Computed values

At the PBEsol ΔSCF on r2SCAN geometries level, a Hf atom (bonded to 6 O at 1.97 to 2.33 Å and 1 N at 2.54 Å; 2.5 Å into the amorphous HfO2 from the electrode's outer plane) in a stack of TiN(001)/a-HfO2/TiN(001) stack with 5.2 extra O atoms per nm² (remark: atoms' shifts narrowly missed their lab check; one small model of the interface; the stack has a lower, rebuilt form; the oxide's binding energies are probably too high) shows a Hf 4f core-level shift relative to the free HfF4 molecule (solid BE from EF, molecular BE from E_vac) of -9.20 eV.
At the PBEsol ΔSCF on r2SCAN geometries level, a Hf atom (bonded to 7 O at 2.02 to 2.22 Å; 3.3 Å into the monoclinic HfO2(010) from the electrode's outer plane) in a stack of W(110)/m-HfO2(010)/W(110) MIM structure with 5.6 added oxygen atoms per nm² (remark: atoms' shifts narrowly missed their lab check; one small model of the interface; a final state screened by an electron from the metal, up to 1 eV under the poorly screened one; the oxide's binding energies are probably too high) shows a Hf 4f core-level shift relative to the free HfF4 molecule (solid BE from EF, molecular BE from E_vac) of -8.80 eV.
At the LAK ΔSCF on r2SCAN geometries level, the mean line of the regular Hf atoms 3 to 5.5 Å from the metal in the monoclinic HfO2(010) in a stack of monoclinic HfO2(010) between Pt(111) electrodes (remark: one small model of the interface; the oxide's binding energies are probably too high) shows a Hf 4f core-level shift relative to the free HfF4 molecule (solid BE from EF, molecular BE from E_vac) of -8.72 eV.
At the r2SCAN ΔSCF level, a Hf atom (bonded to 5 O at 2.05 to 2.32 Å, 1 Al at 2.76 Å and 1 Ti at 2.84 Å; 1.8 Å into the amorphous HfO2 from the electrode's outer plane) in a stack of Ti3AlC(001)/amorphous HfO2/Ti3AlC(001) (remark: atoms' shifts narrowly missed their lab check; one small model of the interface; the stack's own moments are left out; a final state screened by an electron from the metal, up to 1 eV under the poorly screened one; the oxide's binding energies are probably too high) shows a Hf 4f core-level shift relative to the free HfF4 molecule (solid BE from EF, molecular BE from E_vac) of -10.10 eV.